compound  symmetry  theory  remark  E_mix (ref. Se2Te and Se2O, both C2) [meV/atom]
Se4TeO  C2  LDA  doubtful: the cell and its end members may not have kept one structure  68.92